{"formula": "Ti2CS", "sg": "P63/mmc", "xc": "r²SCAN", "Vzz(S) [×10²¹ V/m²]": 2.28, "EFG asymmetry parameter η at the S site": 0.00, "absolute value of the nuclear quadrupole coupling constant of sulfur [MHz]": 3.82, "highest zero-field quadrupole resonance frequency of the S nuclei [MHz]": 1.91}
{"formula": "MgPd9Bi2", "sg": "P4/mmm", "xc": "r²SCAN", "Vzz(Mg) [×10²¹ V/m²]": 0.21, "EFG asymmetry parameter η at the Mg site": 0.00, "absolute value of the nuclear quadrupole coupling constant of magnesium [MHz]": 0.998, "highest zero-field quadrupole resonance frequency of the Mg nuclei [MHz]": 0.299, "Vzz(Bi) [×10²¹ V/m²]": 3.58, "EFG asymmetry parameter η at the Bi site": 0.00}
{"formula": "K2AgVSe4", "sg": "Fddd", "xc": "r2SCAN+rVV10", "Vzz(K) [×10²¹ V/m²]": 0.71, "EFG asymmetry parameter η at the K site": 0.20, "absolute value of the nuclear quadrupole coupling constant of potassium [MHz]": 1.04, "highest zero-field quadrupole resonance frequency of the K nuclei [MHz]": 0.524, "Vzz(Ag) [×10²¹ V/m²]": -4.67, "EFG asymmetry parameter η at the Ag site": 0.22}
{"formula": "GdSeI", "sg": "Pmmn", "xc": "r2SCAN+rVV10", "Vzz(Gd) [×10²¹ V/m²]": -1.77, "EFG asymmetry parameter η at the Gd site": 0.08, "absolute value of the nuclear quadrupole coupling constant of gadolinium [MHz]": 54.2, "highest zero-field quadrupole resonance frequency of the Gd nuclei [MHz]": 27.2, "Vzz(Se) [×10²¹ V/m²]": 1.37, "EFG asymmetry parameter η at the Se site": 0.30}
{"formula": "AgCuO4Y2", "sg": "P-6m2", "xc": "r²SCAN", "Vzz(Ag) [×10²¹ V/m²]": -20.8, "EFG asymmetry parameter η at the Ag site": 0.00, "Vzz(Y) [×10²¹ V/m²]": 11.7, "EFG asymmetry parameter η at the Y site": 0.00, "Vzz(Cu) [×10²¹ V/m²]": -9.02, "EFG asymmetry parameter η at the Cu site": 0.00}
{"formula": "RbAg2TaBr8", "sg": "P-1", "xc": "r2SCAN+rVV10", "Vzz(Rb) [×10²¹ V/m²]": -3.44, "EFG asymmetry parameter η at the Rb site": 0.39, "absolute value of the nuclear quadrupole coupling constant of rubidium [MHz]": 11.1, "highest zero-field quadrupole resonance frequency of the Rb nuclei [MHz]": 5.68, "Vzz(Ag) [×10²¹ V/m²]": -7.23, "EFG asymmetry parameter η at the Ag site": 0.97}
{"formula": "SrIr3Ge2", "sg": "P6/mmm", "xc": "r²SCAN", "Vzz(Sr) [×10²¹ V/m²]": 2.93, "EFG asymmetry parameter η at the Sr site": 0.00, "absolute value of the nuclear quadrupole coupling constant of strontium [MHz]": 21.6, "highest zero-field quadrupole resonance frequency of the Sr nuclei [MHz]": 3.60, "Vzz(Ge) [×10²¹ V/m²]": -7.37, "EFG asymmetry parameter η at the Ge site": 0.00}
{"formula": "MgPPd5", "sg": "P4/mmm", "xc": "r²SCAN", "Vzz(Mg) [×10²¹ V/m²]": -0.08, "EFG asymmetry parameter η at the Mg site": 0.00, "absolute value of the nuclear quadrupole coupling constant of magnesium [MHz]": 0.365, "highest zero-field quadrupole resonance frequency of the Mg nuclei [MHz]": 0.109, "Vzz(P) [×10²¹ V/m²]": 0.65, "EFG asymmetry parameter η at the P site": 0.00}
{"formula": "Al3Cu2HfPdZr2", "sg": "Amm2", "xc": "r²SCAN", "Vzz(Cu) [×10²¹ V/m²]": -3.30, "EFG asymmetry parameter η at the Cu site": 0.22, "absolute value of the nuclear quadrupole coupling constant of copper [MHz]": 17.6, "highest zero-field quadrupole resonance frequency of the Cu nuclei [MHz]": 8.85}
{"formula": "ZrTiCu2Sn4", "sg": "P4mm", "xc": "r²SCAN", "Vzz(Zr) [×10²¹ V/m²]": -1.53, "EFG asymmetry parameter η at the Zr site": 0.00, "absolute value of the nuclear quadrupole coupling constant of zirconium [MHz]": 6.53, "highest zero-field quadrupole resonance frequency of the Zr nuclei [MHz]": 1.96, "Vzz(Ti) [×10²¹ V/m²]": -1.86, "EFG asymmetry parameter η at the Ti site": 0.00}
{"formula": "sodium hexafluorophosphate", "sg": "Fm-3m", "xc": "r²SCAN", "Vzz(Na) [×10²¹ V/m²]": 0.00, "Vzz(P) [×10²¹ V/m²]": 0.00, "Vzz(F) [×10²¹ V/m²]": 19.9, "EFG asymmetry parameter η at the F site": 0.00}
{"formula": "FeLaMgO6Sn", "sg": "Pc", "xc": "r2SCAN+U", "Vzz(Mg) [×10²¹ V/m²]": 0.92, "EFG asymmetry parameter η at the Mg site": 0.35, "absolute value of the nuclear quadrupole coupling constant of magnesium [MHz]": 4.42, "highest zero-field quadrupole resonance frequency of the Mg nuclei [MHz]": 1.30, "Vzz(La) [×10²¹ V/m²]": -15.2, "EFG asymmetry parameter η at the La site": 0.27}